crystal; case; method; remark; preferred charge state with E_F at the top of the valence band of monoclinic HfO2 [e]; stable q for E_F = CBM of monoclinic HfO2 [e]
La on Hf's site near the interface of monoclinic HfO2(001) on amorphous SiO2; d = 0.9 Å from interface 2 into the monoclinic HfO2 layer, site with 7 O nearest neighbours; r2SCAN meta-GGA; "one site in one model; shallow levels aren't counted"; 1; -1